First-principles data

r2SCAN meta-GGA run on Cu (Fm3̄m), Cu divacancy (remark: not checked against measurements) finished: migration activation volume = -0.8 Å3, Vineyard attempt frequency = 41 THz, magnitude of the unstable-mode frequency at the saddle point = 1.6 THz
r2SCAN meta-GGA run on Al₃Ru₂ (I4/mmm), complex of one Al atom on an Ru site and one Ru vacancy (remark: not checked against measurements; uses lower magnetic states in which it wasn't relaxed) finished: pressure derivative of the migration enthalpy, ∂Hm/∂p, for hops along c = 2.0 Å3, Vineyard attempt frequency along c = 30 THz, magnitude of the imaginary frequency at the saddle point along c = 2.4 THz
r2SCAN meta-GGA run on ScSi (Cmcm), v_{Sc} defect (remark: not checked against measurements) finished: activation volume for migration along the a axis = 5.8 Å3, effective attempt frequency ν* from the Vineyard formula, a direction = 16 THz, magnitude of the unstable-mode frequency at the saddle point along the a direction = 3.9 THz
r2SCAN meta-GGA run on Al₂Cu (I4/mcm), v_{Cu} defect (remark: not checked against measurements) finished: migration volume in the basal plane = 5.7 Å3, ν* (Vineyard), ⊥ c = 3.7 THz, magnitude of the imaginary frequency at the saddle point for basal-plane migration = 2.1 THz
r2SCAN meta-GGA run on HfSi (Pnma), Siᵢ defect (remark: not checked against measurements) finished: activation volume for migration along the a axis = 5.1 Å3, effective attempt frequency ν* from the Vineyard formula, a direction = 2.5 THz, magnitude of the unstable-mode frequency at the saddle point along the a direction = 2.3 THz
r2SCAN meta-GGA run on LuSi (Cmcm), Luᵢ defect (remark: not checked against measurements; its lowest form is Lu on Si's site plus Si interstitial) finished: activation volume for migration along the a axis = 7.2 Å3, effective attempt frequency ν* from the Vineyard formula, a direction = 2.7 THz, magnitude of the unstable-mode frequency at the saddle point along the a direction = 1.0 THz
r2SCAN meta-GGA run on Al₃Pd₂ (P3̄m1), Pdᵢ defect (remark: not checked against measurements) finished: migration volume in the basal plane = 3.6 Å3, ν* (Vineyard), ⊥ c = 18 THz, magnitude of the imaginary frequency at the saddle point for basal-plane migration = 2.3 THz
r2SCAN meta-GGA run on Pd₂Si (P6̄2m), Siᵢ defect (remark: not checked against measurements; a lower path may exist; the crystal distorts easily, so it may depend on the cell) finished: migration volume in the basal plane = 6.3 Å3, magnitude of the imaginary frequency at the saddle point for basal-plane migration = 0.3 THz